Computed values

Within r2SCAN, Nd$_{2}$Rh$_{3}$Ge$_{5}$ (Ibam, #72) is found to have a shortest Rh–Ge bond length of 2.41 Å and a shortest Nd–Ge bond length of 3.01 Å.

Within r2SCAN, Ti6Al7 (R-3m) is found to have a smallest titanium–titanium separation d$_{min}$ of 2.36 Å, a smallest aluminum–aluminum separation d$_{min}$ of 2.53 Å and a shortest Ti–Al bond length of 2.84 Å.

Rh2BiSb (P21/c) was studied in r2SCAN, where its shortest Rh–Sb bond length equals 2.66 Å and its shortest Rh–Bi bond length equals 2.75 Å.

SrNiN$_{3}$ (C2/m, #12) was studied in r2SCAN, where its smallest nitrogen–nitrogen separation d$_{min}$ equals 1.15 Å, its shortest Ni–N bond length equals 1.68 Å and its shortest Sr–N bond length equals 2.50 Å.

Within r2SCAN, Mg$_{2}$AgAu$_{5}$ (I4/mmm, #139) is found to have a shortest Ag–Au bond length of 2.89 Å, a smallest gold–gold separation d$_{min}$ of 2.89 Å and a shortest Mg–Au bond length of 2.89 Å.

Within r²SCAN+U, NaMgNpCl$_{6}$ (P$\bar{3}$1c, #163) is found to have a shortest Mg–Cl bond length of 2.51 Å, a shortest Np–Cl bond length of 2.76 Å and a shortest Na–Cl bond length of 2.87 Å.

RbMnNpBr$_{6}$ (P$\bar{3}$1c, #163) was studied in r²SCAN+U, where its shortest Mn–Br bond length equals 2.72 Å, its shortest Np–Br bond length equals 2.92 Å and its shortest Rb–Br bond length equals 3.45 Å.

Within r²SCAN+rVV10, BaAtCl (Pnma, #62) is found to have a shortest Ba–Cl bond length of 3.15 Å and a shortest Ba–At bond length of 3.65 Å.

ScMgPtCu (F$\bar{4}$3m, #216) was studied in r2SCAN, where its shortest Mg–Pt bond length equals 2.77 Å, its shortest Sc–Cu bond length equals 2.77 Å and its shortest Sc–Pt bond length equals 2.77 Å.

Nd$_{3}$BeCrS$_{7}$ (P6$_{3}$, #173) was studied in r2SCAN, where its shortest Be–S bond length equals 2.10 Å, its shortest Cr–S bond length equals 2.41 Å and its shortest Nd–S bond length equals 2.76 Å.

SrPdPuS$_{3}$ (P2$_{1}$/m, #11) was studied in r2SCAN, where its shortest Pd–S bond length equals 2.38 Å, its shortest Pu–S bond length equals 2.67 Å and its shortest Sr–S bond length equals 3.04 Å.

Sr$_{2}$Rh$_{3}$IrSn$_{4}$ (P$\bar{4}$m2, #115) was studied in r2SCAN, where its shortest Ir–Sn bond length equals 2.64 Å, its shortest Rh–Sn bond length equals 2.64 Å and its shortest Sr–Sn bond length equals 3.44 Å.